Computed values

## BaCoO2 (space group P3121)
PBEsol results
width W of the frontier d bands: 1.98 eV
strongest hopping in the frontier d bands: 0.391 eV
spread of the frontier d orbitals' levels: 0.51 eV

## CsVCl3 (space group Pm-3m)
PBEsol results
width W of the frontier d bands: 3.02 eV
strongest hopping in the frontier d bands: 0.362 eV
dimensions in which the strong hoppings join the ions: 3
spread of the frontier d orbitals' levels: 0.94 eV